Simulation summary

| Formula | Symmetry | Functional | Result |
|---|---|---|---|
| ilmenite-type ZnSnO<sub>3</sub> | - | r²SCAN's bands fitted to HSE06's (with spin-orbit coupling) | band gap of the bands used, in HSE06 with spin-orbit coupling 3.36 eV |
| La3PbC | Pm-3m | r²SCAN+rVV10 | shear modulus 44 GPa; Young's modulus 108 GPa |